Computed values

With LAK on r2SCAN geometries, we obtain for an In atom (neighbours O at 2.11, 2.19, 2.21, 2.24, 2.28, 2.50 and 2.53 Å; nearest metal In at 3.10 Å; 5.0 Å from the defect) at an O vacancy holding two H (charge +1; as H2; the missing O was bonded to 1 In and 2 Ga; nearest metals Ga at 1.8 Å, In at 2.1 Å, Ga at 3.0 Å, Ga at 3.0 Å and Ga at 3.2 Å) in amorphous In-Ga oxide (In:Ga = 1:1) (remark: a learned potential made the glass; it may ionize in a larger cell; this form is never the stable one in HSE06) a net s spin on the atom (in its PAW sphere) of 0.006 electrons, a net p spin on the atom (in its PAW sphere) of 0.002 electrons and a net d spin on the atom (in its PAW sphere) of 0.000 electrons. Calculations on an isolated neutral Mn–Ir atom pair (lowest electronic state found, head-on collision, vs. center-of-mass energy) with scalar-relativistic MP2 (remark: not checked against measurements; lacks spin-orbit coupling, which matters here; less sure, as one determinant describes the pair poorly) yield a distance of closest approach (at 1 eV) of 1.823 Å. Calculations on a Ga atom (neighbours O at 1.82, 1.83, 1.87 and 1.91 Å; nearest metal Zn at 3.02 Å; 5.03 Å from the defect) at an O vacancy (charge +1; the missing O was bonded to 1 Ga and 2 Zn; nearest metals Ga at 1.7 Å, Zn at 1.9 Å, Zn at 2.3 Å, Ga at 3.0 Å and Ga at 3.5 Å) in amorphous Ga-Zn mixed oxide with a molar Ga-to-Zn ratio of 1:2 with HSE06 on r2SCAN geometries (remark: a learned potential made the glass; this form is never the stable one in HSE06) yield a net s spin on the atom (in its PAW sphere) of 0.002 electrons, a net p spin on the atom (in its PAW sphere) of 0.002 electrons and a net d spin on the atom (in its PAW sphere) of 0.001 electrons. With RPBE//rev-vdW-DF2, we obtain for Rh(cod)Cp adsorbed on Rh(111) precovered with 3.8 NH per nm² (1.57 nm² cell, cod: 1,5-cyclooctadiene) (remark: the same calculation in rev-vdW-DF2 missed its lab check on clean surfaces) a formation energy (against Rh(cod)Cp(g)) of 0.29 eV. Calculations on the Σ5 (11 7 0)/(13 1 0)[001] asymmetric tilt grain boundary in bcc Mo with r²SCAN (remark: this method missed its lab check) yield a grain boundary energy of 2.088 J/m² and an excess volume per area of 0.25 Å. With PBEsol on HSE06 geometries, we obtain for substitutional Pd (PdSi) in silicon (charge +1, spin 1/2, about C3v symmetry, nucleus: Si with 4 Si at 2.34 to 2.37 Å, 6.1 Å from the atom with the most spin, mean of 3 alike) a net spin on the atom (in its Voronoi cell) of 0.031 electrons. With PBEsol + transition-state theory with r2SCAN vibrations, we obtain for orthorhombic Al₃Ni in Pnma (ideal stoichiometry) (remark: the same calculation in r2SCAN missed its lab check on diffusion in compounds; leaves out a mechanism that could be faster; a lower path may exist) a Arrhenius activation energy at 300 °C of the net-transport (not tracer) diffusivity of whole formula units (along c) of 2.50 eV, a log10 of the net-transport (not tracer) diffusivity of whole formula units in cm²/s at 100 °C (along c) of -34.0, a log10 of the net-transport (not tracer) diffusivity of whole formula units in cm²/s at 300 °C (along c) of -22.2 and a log10 of the net-transport (not tracer) diffusivity of whole formula units in cm²/s at 400 °C (along c) of -18.9. Calculations on gaseous TaF2Cl2⁻ (singlet, anion of: dichlorodifluorotantalum) with B2GP-PLYP-D3(BJ)//ωB97X-D3(BJ) yield an electronic energy of the triplet relative to the singlet of 0.29 eV. With GGA-PBEsol, we obtain for a TiO₂/ZrO₂ superlattice (rutile phase, (001) stacking) (1 and 3 cation planes in turn, stress-free, space group Cmmm, the ideal rutile cell's axes a ≤ b) (remark: the same calculation in r2SCAN+rVV10 missed its lab check; undoped rutile TiO2 comes out much too soft) a soft-mode frequency along a of 152 cm-1, a soft-mode frequency along b of 152 cm-1, a soft-mode frequency along c of 92 cm-1, a soft-mode share of the ionic permittivity along a of 0.39, a soft-mode share of the ionic permittivity along b of 0.39 and a soft-mode share of the ionic permittivity along c of 0.47. Calculations on the C atom occupying a grain-boundary interstice in hcp Ru, asymmetric 70° boundary, (10 -6 -4 1)/(8 -6 -2 -9) (94 sites prescreened with a machine-learned potential, this one at rank 2 from the most stable, 0.99 solute atoms per square nanometre) with r²SCAN yield a shortest C-Ru distance of 1.97 Å, a Bader charge of the C solute of -0.79 e and a Voronoi volume of the C solute of 10.2 Å³. With r2SCAN + SOC + Boltzmann transport with a constant mean free path, we obtain for Ni3Ti-type TiPt₃ (structure optimized with r2SCAN) (remark: not checked against measurements) a transverse orbital magnetoresistance Δρ/ρ (averaged over three axes, with field times mean free path at 100 T nm) of 2.9 %, a transverse orbital magnetoresistance Δρ/ρ (averaged over three axes, with field times mean free path at 1000 T nm) of 92 %, a longitudinal orbital magnetoresistance Δρ/ρ (averaged over three axes, with field times mean free path at 100 T nm) of 0.63 % and a longitudinal orbital magnetoresistance Δρ/ρ (averaged over three axes, with field times mean free path at 1000 T nm) of 9.2 %. Calculations on the reaction SiMe3(NHSiMe3) → hmds* + H* (by N-H scission; SiMe3(NHSiMe3) = hexamethyldisilazane) on bare Cu(111) (0.88 nm² cell) with r2SCAN+rVV10 (remark: crowded by its periodic images) yield a Bader charge of the reacting N atom at the transition state of -1.99 e and a Bader charge of the reacting H atom at the transition state of -0.03 e. With r2SCAN+rVV10 on rescaled rev-vdW-DF2 geometries, we obtain for Cl in place of one Si atom 2.1 Å below the Sc-terminated ScSi(010) surface (axes c < a < b) (remark: the same calculation in rev-vdW-DF2 missed its lab check on pure metals; run without spin, though it may be magnetic; reference state: run without spin, though it may be magnetic) a segregation energy (from the like site 5.4 Å deep, negative if this site is favored) of -0.33 eV. Calculations on an In atom (neighbours O at 2.18, 2.18, 2.19, 2.19 and 2.20 Å; H at 1.89 Å; nearest metal Ga at 2.97 Å; 1.89 Å from the defect) at an O vacancy holding two H (charge 0; as two H on metals; the missing O was bonded to 3 In; nearest metals In at 1.9 Å, In at 2.2 Å, In at 2.3 Å, Zn at 2.9 Å and Zn at 3.2 Å) in amorphous In-Ga-Zn oxide (In:Ga:Zn = 4:2:3) with LAK on r2SCAN geometries (remark: such values missed their lab check, which had only other elements; a learned potential made the glass; the sign means little, as η is near 1) yield a quadrupole coupling C_Q of ¹¹⁵In of 74 MHz and a field-gradient asymmetry η of 0.90. With r2SCAN-D4//ωB97X-D3(BJ), we obtain for the gas-phase dissociative electron attachment e⁻ + RhCp(C4H6) → Rh(C4H6) + Cp⁻ (ligand: butadiene) (remark: not checked against measurements) a thermochemical threshold energy at 0 K of 2.72 eV. Calculations on a loss peak (mostly the N-H stretch of weakly hydrogen-bonded NH bonded to two Si) in the infrared difference spectrum (after less before, reacting groups only, field normal to the surface, 20 cm-1 line width) of the step N-H* + SiMe2(NMe2)2 → N-SiMe(NMe2)2* + CH4 on β-Si₃N₄(0001) (NH₂: 6.0 nm⁻², NH: 6.0 nm⁻²) (cell area 1.5 nm²) with r2SCAN+rVV10 (remark: not checked against measurements; the product may have lower forms) yield an infrared intensity lost (per cell, as that of one line of the same height) of 11 km/mol.